Calculated properties

crystal & space group & case & measured & functional & remark & result \\
\hline
Cl & Pbca & at 8 GPa & - & HSE12s & - & computed smallest direct gap 3.534 eV; hole mass (harmonic mean over directions) 1.642 m_e \\
white tin (Sn) & - & [110]–[001] shear strain: +2.25% & - & revTPSS & - & density of states within about 0.2 eV of the Fermi level 0.458 states/eV per atom; mean Fermi velocity 13.03 10⁵ m/s; energy relative to the unstrained cell 0.817 meV/atom; shear stress 0.450 GPa \\
K2 Mg1 Se3 Si1 Te1 & Cm & - & - & HSE06 hybrid DFT & - & computed band gap 3.08 eV \\
YTiBr6 & Fm-3m & - & - & SevenNet-l3i5 (machine-learned potential) & - & formation energy -1.54 eV per atom \\
Pb2 S1 Te1 & P-1 & - & - & HSE06 hybrid DFT & - & lattice constant a 4.401 Å; lattice constant b 7.603 Å; lattice constant c 7.675 Å; density 7.860 g/cm³; mean distance to the nearest neighbour 3.051 Å \\
K1 O8 Se2 V1 & C2/m & same cell size and shape as KVS$_2$O$_8$ & - & LDA+U+SOC & - & largest spin moment on one atom 1.825 μB; largest orbital moment on one atom, in size 0.051 μB \\
Rb2 Sb2 Se3 Te1 & P1 & - & - & r2SCAN meta-GGA & - & shear modulus (Hill average) 5.48 GPa; Young's modulus (Hill average) 14.33 GPa; Poisson's ratio (Hill average) 0.308; longitudinal speed of sound in a polycrystal 2.184 km/s; transverse speed of sound in a polycrystal 1.150 km/s \\
Fe6CoSi & P4/mmm & +0.5% biaxial strain in the (110) plane & - & DFT (PBEsol) & - & lattice constant a 3.939 Å; lattice constant c 5.576 Å; density 8.104 g/cm³; mean distance to the nearest neighbour 2.413 Å; shortest distance from Si to its first shell of neighbours 2.413 Å; longest distance from Si to its first shell of neighbours 2.413 Å \\
Co6Pd2Sn3Sb & Pmm2 & - & - & HSE06 hybrid DFT & doubtful & volume 17.2 Å³ per atom \\
As1 Mn1 Ru2 & P4/mmm & spiral order, spins rotating in 120° steps & - & rVV10 & - & density of states within about 0.4 eV of the Fermi level 0.810 states/eV per atom; largest spin moment on one atom 3.109 μB \\
Au1 In5 Y3 & P-62m & - & - & HSE06 hybrid DFT & - & elastic constant C33 119.0 GPa; elastic constant C44 56.20 GPa; Poisson's ratio (Hill average) 0.270; longitudinal speed of sound in a polycrystal 3.896 km/s; transverse speed of sound in a polycrystal 2.187 km/s; elastic Debye temperature 249.2 K \\
C1 Hf2 Mg2 & R-3m & - & - & HSE06 hybrid DFT & - & formation energy -0.40 eV per atom \\
Ge1 Se1 & I4/mmm & - & Ge1 Se1 (Pnma): refractive index 4.25 (at 589 nm) & r2SCAN meta-GGA & doubtful & refractive index at 589 nm 5.957 \\
Ag8Pb & I4/mmm & - & - & r2SCAN meta-GGA & - & formation energy 0.04 eV per atom \\
SnInBiTe4 & - & sheet, +3% uniaxial strain along a shortest lattice vector & - & DFT (PBEsol) & - & computed band gap 0.20 eV \\
TiVO4 & I41md & +1% uniaxial strain along [100] & - & r2SCAN meta-GGA & - & net magnetic moment 0.17 μB per atom \\
Cu1 Fe1 Hf2 & P4/mmm & - & - & HSE06 hybrid DFT & - & bulk modulus 153 GPa \\
InAl4As4Sb & I-4m2 & +1.6% biaxial strain in the (001) plane & - & TASK & - & hole mass (harmonic mean over directions) 0.272 m_e \\
Co4 P3 Sr1 & P4/mmm & - & - & rSCAN & - & density of states within about 0.2 eV of the Fermi level 0.415 states/eV per atom \\
Fe1 La1 Si3 & I4mm & -3% strain applied along the [110] axis & - & MACE-MPA-0 (machine-learned potential) & - & volume 16.8 Å³ per atom \\
Ba2 O6 Ta1 Ti1 & Fm-3m & at 4.5 GPa & - & DFT (PBEsol) & - & volume 12.8 Å³ per atom \\
InB4N3P2 & R3m & - & - & r2SCAN meta-GGA & - & reflectance at 589 nm 21.19 %; refractive index at 589 nm 2.686; extinction coefficient at 589 nm 0.217; refractive index at 193 nm 3.216; extinction coefficient at 193 nm 1.492 \\
Cd4 Ge1 O8 Si1 & P2/m & (010)-plane biaxial strain: +0.8% & - & HSE06 hybrid DFT & - & computed band gap 2.31 eV \\
In3 S6 Sc1 & R-3 & - & - & PET-MAD-S 1.6 (machine-learned potential) & - & volume 22.0 Å³ per atom \\
Al1 In1 Te2 & R-3m & - & - & optB88-vdW & - & elastic constant C33 43.48 GPa; elastic constant C44 21.73 GPa; Poisson's ratio (Hill average) 0.286; longitudinal speed of sound in a polycrystal 3.353 km/s; transverse speed of sound in a polycrystal 1.835 km/s; elastic Debye temperature 195.7 K \\
Ti2ZrMoC4 & C2/m & - & - & r2SCAN meta-GGA & - & elastic Debye temperature 821.1 K \\
Al1 As1 Ba2 Sn1 & P2$_1$/m & - & - & r2SCAN meta-GGA & - & density 4.509 g/cm³; mean distance to the nearest neighbour 2.779 Å; lattice constant a 8.068 Å; lattice constant b 4.640 Å; lattice constant c 10.21 Å; β of the conventional cell 107.4 ° \\
Al1 Co1 V1 & I4mm & - & - & BEEF-vdW & - & computed band gap 0.00 eV \\
orthorhombic MnCoSi & - & (001)-plane biaxial strain: +2% & - & r2SCAN meta-GGA & - & net magnetic moment 1.32 μB per atom \\
Br1 C1 N1 & R3m & - & - & rVV10 & - & elastic constant C13 2.15 GPa; elastic constant C33 104.4 GPa; elastic constant C44 2.54 GPa; Poisson's ratio (Hill average) 0.287 \\
Fe1 Hf2 P2 Pd1 & P-4m2 & - & - & DFT (PBEsol) & - & elastic constant C13 138.0 GPa; elastic constant C33 217.9 GPa; elastic constant C44 73.41 GPa; Poisson's ratio (Hill average) 0.332; longitudinal speed of sound in a polycrystal 5.106 km/s; transverse speed of sound in a polycrystal 2.562 km/s \\
C2 Cr2 N3 Si3 & R3m & at 16 GPa & - & PET-OMat-S (machine-learned potential) & - & volume 7.8 Å³ per atom \\